| compound | space group | case | theory | result |
|---|---|---|---|---|
| Ag2 Be1 S2 Se2 Si1 | P1 | - | HSE06 | calculated direct band gap 2.94 eV |
| As1 I1 Zn2 | I-42d | - | HSE06 | calculated band gap 2.24 eV |
| Cs1 Si16 Te4 Zr22 | Cmmm | interstitial He (He$_{i}$) | r²SCAN | E$_{bind}$ (single He interstitial) -0.03 eV; relaxation volume of one He interstitial 1.3 Å³; Δμ$_{tot}$ of the cell upon incorporation of a single He atom 0.00 μB |
| AsS3 | R-3c | - | r2SCAN+rVV10, without spin-orbit coupling, averaged at 300 K, over all directions | mean hole effective mass m$_h$* 1.21 m₀ |